First-principles data

Q: What does r²SCAN+rVV10 give for a (010)-oriented surface of Ge2 S2 Te1 (Cc, no. 9)?
A: The surface energy is 0.19 J/m².

Task: estimate the Boltzmann equation in PET-MAD, on a structure that the potential relaxed and DFT didn't result for Ge1 Sc2 Te4 (C2/m, no. 12) (temperature: 300).
Answer: share of the lattice thermal conductivity that is tunnelling between modes at 300 K by the Boltzmann equation in a learned potential 13.52 %, share of the heat-carrying phonons' scattering that is by four-phonon collisions at 300 K by the Boltzmann equation in a learned potential 13.1 %, free path beyond which half of the heat is carried at 300 K by the Boltzmann equation in a learned potential 11.4 nm, lattice thermal conductivity along a at 300 K by the Boltzmann equation in a learned potential 0.90 W/(m K), lattice thermal conductivity along b at 300 K by the Boltzmann equation in a learned potential 1.26 W/(m K) and lattice thermal conductivity along c at 300 K by the Boltzmann equation in a learned potential 1.00 W/(m K)